compound, symmetry, method, remark, result
Sr4TeSe3, Pmmm, r²SCAN, -, hole conductivity effective mass (directional harmonic mean) 0.464 m_e
LiNbPtZn, F-43m, PBEsol, -, hole conductivity effective mass (directional harmonic mean) 0.216 m_e; VRH shear modulus G 76.31 GPa; Young's modulus (Voigt–Reuss–Hill average) 198.5 GPa; stiffness matrix element C11 214.7 GPa; stiffness matrix element C12 142.0 GPa
Sr2HfS4, Pbam, MGGAC, -, hole conductivity effective mass (directional harmonic mean) 0.707 m_e
KIBr, C2/m, mBEEF, doubtful, hole conductivity effective mass (directional harmonic mean) 2.550 m_e
Cd6ZnTe7, R3m, PBEsol, -, hole conductivity effective mass (directional harmonic mean) 0.149 m_e; VRH shear modulus G 14.92 GPa; Young's modulus (Voigt–Reuss–Hill average) 40.04 GPa; stiffness matrix element C11 65.09 GPa; stiffness matrix element C12 31.62 GPa
ScY2LuO6, P3m1, r²SCAN, -, hole conductivity effective mass (directional harmonic mean) 1.000 m_e
Cs2Rb2MgCd3P4, Fmm2, r²SCAN, -, "hole conductivity effective mass (directional harmonic mean) 0.591 m_e; maximum zone-centre vibrational frequency of the computational cell 278.4 cm^-1; E_mix (ref. CsRbMg2P2 and CsRbCd2P2, both P4mm) -3.493 meV per atom"
KCdP, P6_3/mmc, GAM, -, hole conductivity effective mass (directional harmonic mean) 0.121 m_e; VRH shear modulus G 18.38 GPa; Young's modulus (Voigt–Reuss–Hill average) 45.02 GPa; stiffness matrix element C11 82.12 GPa; stiffness matrix element C12 28.41 GPa
ScAl4P5, I-4, LDA, doubtful, hole conductivity effective mass (directional harmonic mean) 0.736 m_e
LiTiRuSb, F-43m, PBEsol, -, hole conductivity effective mass (directional harmonic mean) 0.810 m_e; VRH shear modulus G 69.64 GPa; Young's modulus (Voigt–Reuss–Hill average) 181.2 GPa; stiffness matrix element C11 214.6 GPa; stiffness matrix element C12 120.6 GPa
Zn5STe4, R3m, rev-vdW-DF2, -, hole conductivity effective mass (directional harmonic mean) 0.178 m_e
CsRb2Au3Br6, C2/m, r²SCAN, doubtful, hole conductivity effective mass (directional harmonic mean) 1.819 m_e
Hg2SnSiP4, I-4, vdW-DF-C09, -, hole conductivity effective mass (directional harmonic mean) 0.157 m_e
In2Ga2AlP5, Imm2, PBEsol, -, "hole conductivity effective mass (directional harmonic mean) 0.215 m_e; VRH shear modulus G 41.75 GPa; Young's modulus (Voigt–Reuss–Hill average) 106.1 GPa; maximum zone-centre vibrational frequency of the computational cell 424.8 cm^-1; E_mix (ref. Ga4AlP5 and In4AlP5, both Imm2) 8.677 meV per atom; Poisson's ratio (Voigt–Reuss–Hill average) 0.271"
Li2GeSSe2, Imm2, r²SCAN, -, hole conductivity effective mass (directional harmonic mean) 0.804 m_e
In6PAs5, P3m1, r²SCAN, doubtful: the gap is so narrow that the bands may be inverted, hole conductivity effective mass (directional harmonic mean) 0.060 m_e
Sr3STe2, I4/mmm, PBEsol+D3, -, hole conductivity effective mass (directional harmonic mean) 0.348 m_e
BaMgS2, Pnma, TASK, -, hole conductivity effective mass (directional harmonic mean) 0.879 m_e
MgZn3Se3Te, Pmm2, AM05+U, doubtful, hole conductivity effective mass (directional harmonic mean) 0.328 m_e
Rb2Ca2AsSb, P4mm, r²SCAN, doubtful, hole conductivity effective mass (directional harmonic mean) 3.937 m_e
Cs2SeF2Br2Cl2, Fmmm, PBEsol, -, hole conductivity effective mass (directional harmonic mean) 2.218 m_e; maximum zone-centre vibrational frequency of the computational cell 447.1 cm^-1
half-Heusler ZrPtPb, -, r²SCAN, -, hole conductivity effective mass (directional harmonic mean) 0.319 m_e
Sr2MgP2, Cmc2_1, PBEsol, -, hole conductivity effective mass (directional harmonic mean) 0.561 m_e; VRH shear modulus G 29.88 GPa; Young's modulus (Voigt–Reuss–Hill average) 74.01 GPa; maximum zone-centre vibrational frequency of the computational cell 327.2 cm^-1; Poisson's ratio (Voigt–Reuss–Hill average) 0.238; isotropic aggregate VP 5.118 km/s
KNa2P, Pmmn, TASK, doubtful, hole conductivity effective mass (directional harmonic mean) 1.098 m_e